Simulation summary

Q: What does MACE-MPA-0 (machine-learned potential) give for P substituting for N in NaBa4B3N6 (space group Im-3m) (1 in 12)?
A: The ΔE_sub is 1.42 eV.

Task: estimate the r2SCAN+rVV10 result for Rh substituting for Ir in Zr5Ir3 (space group P63/mcm) (1 in 12).
Answer: ΔE_sub 0.40 eV

Q: What does r²SCAN give for a substitutional carbon impurity at the germanium site in Bi2Ge3O9 (space group P63/m, #176) (1 in 6)?
A: The ΔE_sub is 2.59 eV.

Task: estimate the r2SCAN+SOC result for a substitutional gallium impurity at the silicon site (9-fold site) in RuScSi (space group P-62m, #189) (1 in 9) (remark: doubtful: it includes the strain energy of another functional's geometry).
Answer: ΔE_sub 0.54 eV

Q: What does GAM give for a substitutional bismuth impurity at the strontium site (8-fold site) in GeO4Sr2 (space group P21/c, #14) (1 in 8) (remark: doubtful: it includes the strain energy of another functional's geometry)?
A: The ΔE_sub is 5.26 eV.

Q: What does rVV10 give for Sn substituting for Al in WFe2Al (space group P4/mmm) (1 in 8) (remark: doubtful: it includes the strain energy of another functional's geometry)?
A: The ΔE_sub is 1.85 eV.

Task: estimate the vdW-DF result for a substitutional niobium impurity at the tantalum site in MgNi2Ta (space group P4/mmm, #123) (1 in 8) (remark: doubtful: it includes the strain energy of another functional's geometry).
Answer: ΔE_sub 0.18 eV

Q: What does SevenNet-0 (machine-learned potential) give for a substitutional manganese impurity at the titanium site in NTiV2 (space group P4/nmm, #129) (1 in 8)?
A: The ΔE_sub is 2.38 eV.

Q: What does PET-MAD-S 1.6 (machine-learned potential) give for a substitutional palladium impurity at the iridium site in Ir3Nb (space group Pm-3m, #221) (1 in 24)?
A: The ΔE_sub is 0.53 eV.

Q: What does HSE06 give for a substitutional chromium impurity at the platinum site in NbPtS6Sn (space group P3m1, #156) (1 in 4) (remark: doubtful: it includes the strain energy of another functional's geometry)?
A: The ΔE_sub is -0.38 eV.

Q: What does r²SCAN give for a substitutional palladium impurity at the copper site (site 1 of 3) in AuCu6Sn5 (space group P-6m2, #187) (1 in 18) (remark: doubtful)?
A: The ΔE_sub is -1.05 eV.

Task: estimate the r2SCAN+SOC result for a substitutional lead impurity at the germanium site (site 3 of 3) in Ge3SiSr4 (space group Pmm2, #25) (1 in 12) (remark: doubtful: it includes the strain energy of another functional's geometry).
Answer: ΔE_sub 0.23 eV

Task: estimate the MACE-MPA-0 (machine-learned potential) result for Zr substituting for Pt in PtCu3 (space group Pm-3m) (1 in 8).
Answer: ΔE_sub 0.54 eV

Task: estimate the SevenNet-l3i5 (machine-learned potential) result for Zn substituting for Al (10-fold site) in FeAl3Si2 (space group Pbcn) (1 in 12).
Answer: ΔE_sub 0.42 eV

Task: estimate the HSE06 result for Bi substituting for Sn in YIn2SnSe4 (space group P2/m) (1 in 4) (remark: doubtful: it includes the strain energy of another functional's geometry).
Answer: ΔE_sub -0.25 eV

Task: estimate the r2SCAN+rVV10 result for a substitutional nickel impurity at the zinc site (site 2 of 2) in GeMgRh4Zn2 (space group P4/mmm, #123) (1 in 8).
Answer: ΔE_sub 1.36 eV

Q: What does r2SCAN+SOC give for a substitutional palladium impurity at the rhodium site in Rh3W (space group P63/mmc, #194) (1 in 18) (remark: doubtful: it includes the strain energy of another functional's geometry)?
A: The ΔE_sub is 0.55 eV.

Q: What does r2SCAN+SOC give for a substitutional aluminum impurity at the scandium site in BiO6Ru2Sc (space group R3, #146) (1 in 4) (remark: doubtful: it includes the strain energy of another functional's geometry)?
A: The ΔE_sub is 2.26 eV.

Task: estimate the r2SCAN+SOC result for a substitutional aluminum impurity at the platinum site (site 3 of 3) in CuLa4Pt3 (space group Pmm2, #25) (1 in 12) (remark: doubtful: it includes the strain energy of another functional's geometry).
Answer: ΔE_sub 1.92 eV

Task: estimate the PBEsol result for a substitutional scandium impurity at the yttrium site (next to 2 Ir and 4 Te) in IrTe3Y4 (space group Cmmm, #65) (1 in 16).
Answer: ΔE_sub 0.45 eV

Task: estimate the r2SCAN-L result for Te substituting for P in V5P3 (space group P63/mcm) (1 in 12) (remark: doubtful: it includes the strain energy of another functional's geometry).
Answer: ΔE_sub 3.62 eV

Q: What does r²SCAN give for a substitutional niobium impurity at the indium site in InPd3 (space group Pm-3m, #221) (1 in 8) (remark: doubtful)?
A: The ΔE_sub is -0.77 eV.

Q: What does LDA give for a substitutional aluminum impurity at the nickel site in NiPRh (space group P4/nmm, #129) (1 in 8) (remark: doubtful: it includes the strain energy of another functional's geometry)?
A: The ΔE_sub is 1.75 eV.

Q: What does WC give for a substitutional gold impurity at the manganese site in AlMn (space group Pm-3m, #221) (1 in 16) (remark: doubtful: it includes the strain energy of another functional's geometry)?
A: The ΔE_sub is -0.32 eV.